First-principles data

formula & symmetry & theory & calculated electronic band gap [eV] \\
\hline
Co3Cu5C & P-3m1 & r²SCAN & 0.00 \\
orthorhombic Rb2HfO3 & Cmcm & HSE & 5.05 \\